InLaGe<sub>2</sub> in P4<sub>2</sub>mc by r²SCAN → bulk modulus B 60 GPa
GaVRh<sub>2</sub> in I4/mmm by r²SCAN → bulk modulus B 228 GPa
NbMnLaBaO<sub>6</sub> in P1 by r2SCAN+U → bulk modulus B 138 GPa
Pt<sub>2</sub>MgSr<sub>2</sub> in Immm by r²SCAN → bulk modulus B 64 GPa
KCuZrS3 in Cmcm by r²SCAN → bulk modulus B 44 GPa
Sn<sub>2</sub>FeLa<sub>6</sub>S<sub>14</sub> in P3 by r²SCAN → bulk modulus B 59 GPa
ScY<sub>12</sub>La<sub>3</sub> in P4/mmm by r²SCAN → bulk modulus B 37 GPa
Ir<sub>2</sub>Rh<sub>2</sub>FeY<sub>2</sub>B<sub>4</sub> in Fmmm by r²SCAN → bulk modulus B 208 GPa
V2Cr3Si3 in Ibam by r²SCAN → bulk modulus B 121 GPa
NaCu3F7 in C2/c by r²SCAN → bulk modulus B 71 GPa
NbFe<sub>2</sub>Te<sub>3</sub> in P2<sub>1</sub>/m by r2SCAN+rVV10 → bulk modulus B 30 GPa
GaZnRhCr in F-43m by r²SCAN → bulk modulus B 156 GPa
Sn<sub>7</sub>Mg<sub>12</sub>Ba<sub>2</sub> in P-3 by r²SCAN → bulk modulus B 43 GPa
Fe<sub>6</sub>LuGe<sub>6</sub> in P6/mmm by r²SCAN → bulk modulus B 131 GPa
Al<sub>2</sub>Zn<sub>3</sub> in R-3m by r²SCAN → bulk modulus B 87 GPa
Mo<sub>7</sub>La<sub>7</sub>O<sub>30</sub> in R-3 by r2SCAN+U → bulk modulus B 115 GPa
RhCa<sub>2</sub>B in R3m by r2SCAN+rVV10 → bulk modulus B 52 GPa
PdY<sub>6</sub>Se<sub>2</sub>S<sub>3</sub> in C2/m by r²SCAN → bulk modulus B 84 GPa
AgC3O2N4H3 in P-1 by r2SCAN+rVV10 → bulk modulus B 25 GPa
Zr<sub>3</sub>B<sub>4</sub> in Immm by r²SCAN → bulk modulus B 197 GPa
Ag<sub>2</sub>CaF<sub>8</sub> in P4/mcc by r²SCAN → bulk modulus B 27 GPa
Zn<sub>5</sub>Ag<sub>4</sub>Sc in P4/mmm by r²SCAN → bulk modulus B 100 GPa
Ca<sub>2</sub>Cs<sub>3</sub>I<sub>2</sub>Br<sub>5</sub> in I4/mmm by r2SCAN+rVV10 → bulk modulus B 19 GPa
Pd4Pt3 in C2/m by r²SCAN → bulk modulus B 212 GPa
CaSc2Se4 in P2/m by r2SCAN+rVV10 → bulk modulus B 52 GPa
Rh<sub>3</sub>ScSi<sub>2</sub> in Imma by r²SCAN → bulk modulus B 179 GPa
AgIn5S8 in C2 by r2SCAN+rVV10 → bulk modulus B 35 GPa
RhFe<sub>2</sub>V in P4/mmm by r²SCAN → bulk modulus B 180 GPa
GaCu<sub>2</sub>LaCa<sub>2</sub>O<sub>7</sub> in P1 by r²SCAN → bulk modulus B 124 GPa
BaMg3Rh in Pm-3m by r²SCAN → bulk modulus B 43 GPa
Ga<sub>2</sub>MgSc<sub>3</sub> in P4/mmm by r²SCAN → bulk modulus B 70 GPa
Ni(VO)2(PO4)2 in P21/c by r2SCAN+U → bulk modulus B 101 GPa